* cubic La (100)/NiSi (001) interface: r2SCAN+rVV10 work of separation 3.11 J/m², shortest distance across 2.87 Å, contact potential -2.01 eV
* NaCl (110)/LaGaO3 (100) interface: r2SCAN+rVV10 work of separation 0.964 J/m², shortest distance across 2.30 Å, interface dipole -0.185 eV
* Ru (0001) on top of BaSO4 (001) (baryte structure): r2SCAN+rVV10 with HSE06 band edges electron barrier 4.11 eV
* WSeTe/W0.25Mo0.75S2 van der Waals heterostructure: HSE06 with r2SCAN's spin-orbit shift computed lower sheet's gap 2.06 eV, computed upper sheet's gap 1.49 eV
* LaP (100)/Sb2Te3 (0001) interface: r2SCAN+rVV10 work of separation 0.487 J/m², shortest distance across 3.31 Å, interface dipole -0.514 eV
* In0.3125Al0.1875Ga0.5As/Ga0.75Al0.25As, coherently strained to (001)-oriented GaAs: HSE06 with spin–orbit coupling electron barrier from the first layer into the second 0.231 eV, hole barrier from the first layer into the second 0.157 eV, computed first layer's gap 1.24 eV, computed second layer's gap 1.62 eV
* Im-3m Ta(100) on Fm-3m MgS(100): r2SCAN+rVV10 shortest distance across 2.62 Å, interface dipole 1.78 eV
* hexagonal Si3N4 (11-20)/ZnSnP2 (101) stack, coincidence cell 2: r2SCAN+rVV10 with HSE06 band edges valence offset (film less substrate) -2.56 eV, conduction offset (film less substrate) 1.51 eV